Simulation summary

r2SCAN run on IrMoO₅ (Pmma) finished: density of states within about 0.4 eV of the Fermi energy = 0.333 states/eV per atom